compound & symmetry & case & theory & remark & result \\
\hline
alpha-Al$_{2}$O$_{3}$ & R$\bar{3}$c, #167 & C interstitial ($\mathrm{C_{i}}$), charge +3, spin 1/2, about C1 symmetry, nucleus: Al with 6 O at 1.83 to 2.05 Å, 2.36 Å from the atom with the most spin & PBEsol on HSE06 geometries & a lower, rearranged state exists; the isotropic part lacks core polarization & ²⁷Al isotropic hyperfine coupling constant -5.07 MHz; ²⁷Al anisotropic hyperfine constant b (A∥ = a + 2b) 1.13 MHz \\
short-circuited TiN(111)/Hf$_{0.5}$Zr$_{0.5}$O$_{2}$(001)/TiN(111) capacitor with a polar Pca2_1 film and Ti-terminated electrodes & - & 8 cation planes thick, ordered alloy, rock-salt TiN strained to fit the film, abrupt single-domain model, polarization counted from cubic fluorite, with 1/2 O removed for each outermost cation at its top interface, polarized away from the top interface & TASK on r²SCAN+rVV10 geometries & not checked against measurements; the film became distorted at an interface; the reference film became distorted at an interface & change in conduction band offset at the top electrode relative to the stoichiometric interface 0.21 eV \\
monoclinic InGaZnO$_{4}$ & P2/m, #10 & vacancy-Ga pair (VZn–GaZn), Ga and Zn ordered in rows, charge 0, spin 1/2, about Cs symmetry, nucleus: O with 1 Zn at 2.02 Å and 3 In at 2.15 to 2.19 Å, 2.71 Å from the atom with the most spin & r²SCAN on HSE06 geometries & this charge is never the stable one & Voronoi spin population of the atom 0.065 electrons \\
reaction of the HF$_{2}$⁻ ion with Si(GeH$_{3}$)$_{2}$(SiH$_{3}$)-H (a cluster model of SiGe) in water that breaks the Si-H bond & - & 3 additional explicit H₂O, etchant at 1 mol L⁻¹, associative reaction path & LC-ωPBE-D3(BJ)/SMD//B3LYP-D4 & this method missed its lab check & ΔG of the reactant complex vs. separated reactants (25 °C) 30.9 kJ/mol; ΔG(separated reactants → TS1) for Si-F formation with 2 H transfers at 25 °C 74.0 kJ/mol; Gibbs energy of the addition intermediate at 25 °C measured from the isolated reactants 73.3 kJ/mol; G$_{rel}$ of the second TS (Si–H bond rupture with H transfer, 25 °C, zero at the isolated reactants) 94.3 kJ/mol; relative free energy of the product complex (PC) at 25 °C, with the sum of the isolated reactants set to zero -22.0 kJ/mol \\
bare W(110) & - & MoCl5 adsorbed on a full inhibitor layer of acetic acid (bound by AcOH → C2H3O2* + ½ H2; 7.4 per nm²), 1.48 nm² cell & transition-state theory on optB88-vdW//r²SCAN+rVV10 & not checked against measurements; each molecule is taken to wait as the bound ion; the adsorbed precursor is ionized, so this holds only at about one per cell; with estimated vibrations & Arrhenius activation energy of molecular desorption at 400 °C 1.53 eV; log10 of the molecular desorption rate constant in s⁻¹ at 250 °C 2.0; log10 of the molecular desorption rate constant in s⁻¹ at 400 °C 5.4; log10 of the molecular desorption rate constant in s⁻¹ at 550 °C 7.4 \\
NHN(ads) on Ni(111) & - & - & rev-vdW-DF2 & - & q$_{Bader}$(ads) -0.47 e; ΔΦ upon adsorption (1 adsorbate per 0.85 nm²) -0.25 eV; highest harmonic vibrational frequency of the adsorbate 3198 cm⁻¹ \\
a-As$_{2}$Se$_{3}$ & - & reaction As-Se + H2O → As-OH + H-Se of one molecule with one As-Se bond, for one representative 2.5 Å As–Se bond, attacked As coordinated by 3 Se, leaving Se by 2 As, As–Se–As angle 88° & r²SCAN on r²SCAN+rVV10 geometries & barely checked against measurements; a learned potential made the glass; probably about 0.2 eV too low, to judge by coupled cluster on molecules; the attacked bond doesn't fully break & TS energy (relative to the isolated molecule and bare glass) 1.45 eV; E$_{TS}$ − E(lowest state of the molecule beside the bond) 1.22 eV \\
Al3Sc & Pm-3m & Ga on Sc's site, rich limits set by the pure elements or spontaneous vacancies, ignoring other compounds & RPBE on r²SCAN geometries & not checked against measurements & E$_{sol}$(Ga), Al-rich, μ_Ga = E$_{bulk}$(Ga) 0.76 eV; E$_{sol}$(Ga), Sc-rich, μ_Ga = E$_{bulk}$(Ga) 2.51 eV \\
2H-MoSe$_{2}$ & P6$_{3}$/mmc, #194 & Cl-for-Se substitution (ClSe) & G0W0 from r²SCAN + r²SCAN+rVV10 relaxation energies & not converged with the cell's size; not checked against measurements & trap level E$_{t}$ − E$_{v}$ (0/+1) 1.00 eV \\
the gas-phase reaction MnI(CO)5 → Mn(CO)5 + I & - & - & a collision-limit estimate on ωB97M-V//PBE0-D3(BJ) & not checked against measurements & upper-limit estimate of log10(k$_{∞}$ / s⁻¹) at T = 200 °C -7.3; upper-limit estimate of log10(k$_{∞}$ / s⁻¹) at T = 300 °C -3.1; upper-limit estimate of log10(k$_{∞}$ / s⁻¹) at T = 400 °C -0.1 \\
gallium dangling bond back-bonded to three nitrogen atoms near the interface of Si$_{3}$N$_{4}$ on polar Al$_{0.25}$Ga$_{0.75}$N faces & - & 0.6 Å into the Al0.25Ga0.75N from interface 1, the metal face, (0001), of Al0.25Ga0.75N against Si3N4, total charge 0, reaction: Ga-H + HF → Ga-F + H2 & RPBE & one path at one site in one model; the bonds that change differ from those named; not checked against measurements & final-state energy E$_{FS}$ measured from the neutral passivated site and gas-phase HF at infinite separation 0.16 eV; ΔE of reaction, isolated reactants to isolated products -1.07 eV \\
substitutional N on the O site in amorphous Ga-Zn-O (Ga:Zn = 1:5) & - & threefold O site in the pristine host, with Ga at 1.80 Å and Zn at 1.89 and 1.98 Å & DD-PBE0 & a learned potential made the glass; not checked against measurements, and a related check on crystals missed; a single hole may be bound too weakly; one site in one model & U_eff 1.36 eV \\
gas-phase dissociative electron attachment e⁻ + Si(OMe)3(OEt) → Si(OMe)2(OEt)⁻ + OCH3 & - & - & PBE0-D3(BJ)//ωB97X-D3(BJ) & not checked against measurements & reaction threshold energy from thermochemistry at 0 K 3.71 eV \\
gas-phase reaction NCl3 → NCl2 + Cl & - & - & r²SCAN-D4//PBE0-D3(BJ) & not checked against measurements & bond dissociation enthalpy at 298 K 129.8 kJ/mol \\
otherwise H-passivated Si(001)-(2×1) surface & - & band of the symmetric Ge-H stretch of GeH3 bonded to Ge (one mode per cell) at the reacting site after the step GeH4(g) → GeH3* + H* (at the two atoms of one dimer (bare Si and bare Ge)), slab model with a cell area of 2.4 nm² & rev-vdW-DF2 & not checked against measurements; the product may have lower forms & IR intensity per cell with the field normal to the surface 29 km/mol \\
CO adlayer on the Al-terminated Al$_{3}$Ti (110) facet & - & periodic surface cell of 1.4 square nanometres & r²SCAN+rVV10//rev-vdW-DF2 & not checked against measurements & E$_{ads}$ per adsorbate at 0.7 nm⁻² (average, negative = bound) -1.29 eV; E$_{ads}$ per adsorbate at 2.1 nm⁻² (average, negative = bound) -1.22 eV; E$_{ads}$ per adsorbate at 4.3 nm⁻² (average, negative = bound) -1.10 eV \\